Simulation summary

crystal	system	theory	Rh-C distance (breaking bond) [Å]	Rh-C Mayer bond order (breaking bond)	H-O distance (breaking bond) [Å]	H-O Mayer bond order (breaking bond)	Rh-O distance (forming bond) [Å]	Rh-O Mayer bond order (forming bond)
the transition state of the gas-phase protolysis Rh(C2H4)2Cp + HCOOH → Rh(C2H4)2(HCOO) + CpH	singlet path	ωB97X-D3(BJ)	2.30	0.76	1.24	0.44	2.12	0.34